* tetragonal ordered Ba2.5Sr0.5LaIn4 in I4/mmm, no. 139, +1% (100) biaxial strain: r2SCAN lattice parameter c 33.62 Å, density ρ 5.585 g cm⁻³, nearest-neighbor distance averaged over all atoms 3.543 Å, shortest Ba–neighbor distance in the first coordination shell 3.574 Å, longest Ba bond length in the first coordination shell 4.375 Å, εzz (z normal to the (100) plane) -0.385 %
* cubic LiNbIrAl in P-43m, no. 215: r2SCAN average volume per atom 14.3 Å3/atom
* trigonal Ca3Fe2PbO9 in P-3m1, no. 164: r2SCAN density ρ 5.155 g cm⁻³, nearest-neighbor distance averaged over all atoms 1.993 Å, lattice constant a 5.366 Å, lattice parameter c 7.532 Å, Ca-site bond length averaged over the 12 nearest neighbours 2.704 Å
* Ag2FeSiS4 in Pc, spins up-down-up-down: LDA net spin moment 0.00 μB per atom